Simulation summary

TiNb5Ir2 [P-4m2]
functional: SevenNet-l3i5 (machine-learned potential)
mean atomic volume: 17 Å³/atom

monoclinic C<sub>6</sub>Br<sub>4</sub>S<sub>4</sub> [P2<sub>1</sub>/c, #14]
functional: PET-MAD-S 1.6+D3(BJ) (machine-learned potential)
mean atomic volume: 21 Å³/atom